Calculated properties

## anatase titanium dioxide in I41/amd, Cr_Ti defect, charge +2, spin 1, about Cs symmetry, nucleus: Ti with 6 O at 1.86 to 2.02 Å, 3.0 Å from the atom with the most spin, mean of 2 alike
DD-PBE0 on HSE06 geometries results
remark: hardly checked against measurements for such a metal; a lower, rearranged state exists; the ground state is unsure
isotropic part of the ⁴⁷Ti hyperfine tensor: -3.53 MHz
A_dip(⁴⁷Ti) (A∥ = A_iso + 2A_dip): -0.36 MHz